Computed values

Q: What does r2SCAN give for CsCl-type MoTa?
A: The r.m.s. velocity on the Fermi surface is 8.66 10⁵ m/s, the ω$_p$,a is 8.08 eV, the ω$_p$ (E ∥ b) is 8.08 eV and the intraband plasma frequency for c-axis polarisation is 8.08 eV.

Task: estimate the r2SCAN result for Na2ZnGa3F12 [P-1].
Answer: r.m.s. velocity on the Fermi surface 7.47 10⁵ m/s, ω$_p$,a 2.71 eV, ω$_p$ (E ∥ b) 2.83 eV and intraband plasma frequency for c-axis polarisation 2.81 eV

Task: estimate the r2SCAN result for Al$_2$CGa [P3m1].
Answer: r.m.s. velocity on the Fermi surface 10.79 10⁵ m/s, ω$_p$,a 6.34 eV, ω$_p$ (E ∥ b) 6.34 eV and intraband plasma frequency for c-axis polarisation 2.85 eV

Task: estimate the r2SCAN result for BiSbTl$_2$ [Fm$\bar{3}$m].
Answer: r.m.s. velocity on the Fermi surface 11.42 10⁵ m/s, ω$_p$,a 7.99 eV, ω$_p$ (E ∥ b) 7.99 eV and intraband plasma frequency for c-axis polarisation 7.99 eV

Task: estimate the r2SCAN result for BaHf$_2$K$_3$O$_{12}$W$_2$ [P$\bar{4}$m2].
Answer: r.m.s. velocity on the Fermi surface 4.45 10⁵ m/s, ω$_p$,a 2.66 eV, ω$_p$ (E ∥ b) 2.66 eV and intraband plasma frequency for c-axis polarisation 2.69 eV

Q: What does r2SCAN give for MgAg4Cd3 [Im-3m]?
A: The r.m.s. velocity on the Fermi surface is 14.18 10⁵ m/s.

Task: estimate the r2SCAN result for NaY2S3 [P63/mmc].
Answer: r.m.s. velocity on the Fermi surface 4.09 10⁵ m/s, ω$_p$,a 3.10 eV, ω$_p$ (E ∥ b) 3.10 eV and intraband plasma frequency for c-axis polarisation 0.88 eV

Q: What does r2SCAN give for CHf$_2$S MAX phase?
A: The r.m.s. velocity on the Fermi surface is 6.86 10⁵ m/s, the ω$_p$,a is 3.72 eV, the ω$_p$ (E ∥ b) is 3.72 eV and the intraband plasma frequency for c-axis polarisation is 2.80 eV.